With GW (G0W0 from LDA), we obtain for KCdCl3 in Pm-3m, cubic a theoretical minimum vertical band gap of 4.633 eV. Calculations on PbZn5S2Se4 in Cm, monoclinic with HSE06@PBE yield a theoretical minimum vertical band gap of 2.589 eV. With DFT (r2SCAN), we obtain for Ti3Ta2Nb3C4 in P3m1 (+2.4% biaxial strain in the (0001) plane) a DOS near E_F (about ±0.4 eV) of 0.672 states/eV per atom, a strain energy of 22.46 meV/atom and an average in-plane stress (tensile positive) of 10.46 GPa. With DFT (PBEsol), we obtain for Ti2HfCN2 in I4/mmm, tetragonal (remark: doubtful: it includes the strain energy of another functional's geometry) a formation enthalpy of -1.53 eV per atom. Calculations on tetragonal BaTiO3 (under uniaxial strain of +2.4% in the [001] direction) with DFT (PBE) yield a lowest optical-branch frequency at the BZ center (negative for an imaginary mode) of -85.23 cm⁻¹. With PBE+D3, we obtain for K3Sb in P63/mmc a theoretical bandgap energy of 0.39 eV. In the lab, it shows a band gap of 1.1 eV (hexagonal, n-type photocathode). With DFT (PBE), we obtain for zincblende ZnS in F-43m, cubic (+0.8% equibiaxial strain in (001)) a hole effective mass (harmonic mean over directions) of 0.369 m_e, a strain energy of 0.702 meV/atom and an average in-plane stress (tensile positive) of 0.687 GPa. As measured, unstrained ZnS (zincblende, F-43m) has a hole mass of 0.59 m_e (300 K). With DFT (PBEsol), we obtain for Cs2SnPbBr3Cl3 in Pmmm, orthorhombic a volume per atom of 37.0 Å^3/atom.